Within transition-state theory on HSE06-D3(BJ)//r2SCAN+rVV10, the reaction O-H* + MoO2Cl2 → O-MoO2Cl* + HCl at a full inhibitor layer of pinacolborane (bound by HBpin + H* → BC6H12O2* + H2; 2.8 per nm²), less one molecule per cell, on amorphous SiO$_2$ surface with an OH density of 4.1 nm⁻² (1.45 nm² periodic slab, gas held at 10 Pa) (remark: not checked against measurements; one patch of a glass that a learned potential made; the slab has a lower form; with estimated vibrations) is found to have a log10 of the net rate per site in s⁻¹ at 250 °C, for this reaction in the absence of competing ones of -1.0, a log10 of the net rate per site in s⁻¹ at 400 °C, for this reaction in the absence of competing ones of -0.9 and a log10 of the net rate per site in s⁻¹ at 550 °C, for this reaction in the absence of competing ones of -0.9.